{"formula": "Au3Hf", "sg": "Pmmn", "xc": "DFT (r2SCAN)", "E_form [eV atom⁻¹]": -0.51}